O vacancy complexed with 2 H near the Al2O3/As-terminated GaAs(001) heterointerface, 1.8 Å into the amorphous Al2O3 from interface 1, the upper As-terminated (001) face of GaAs against Al2O3 by HISS (remark: one site in one model; not checked against measurements) => E_b relative to 2 free H atoms (positive if bound), at fixed charge q = 0 4.98 eV, E_bind (positive = bound) referenced to 2 H atoms in vacuum, E_F = E_V of GaAs 4.98 eV, energy gained on binding 2 isolated hydrogen atoms, Fermi level at mid-gap of GaAs 4.98 eV, energy gained on binding 2 isolated hydrogen atoms, Fermi level at the CBM of GaAs 4.98 eV
O vacancy decorated with 2 H atoms near the amorphous La2O3/amorphous HfO2 interface, 0.5 Å into the amorphous HfO2 from interface 1 by HISS (remark: one site in one model; not checked against measurements) => E_b relative to 2 free H atoms (positive if bound), at fixed charge q = 0 6.78 eV, E_b relative to 2 free H atoms (positive if bound), at fixed charge q = -1 6.64 eV, E_b relative to 2 free H atoms (positive if bound), at fixed charge q = -2 6.95 eV, binding energy against dissociation into 2 free H atoms (positive = bound), at E_F = E_C of amorphous La2O3 6.95 eV